{"compound": "B4Co4MnNi3", "space_group": "Amm2", "method": "GGA-PBEsol", "magnetization M [μ_B/atom]": 0.5}
{"compound": "TiCu2Co2", "space_group": "I4/mmm", "method": "LDA+SOC", "magnetization M [μ_B/atom]": 0.5}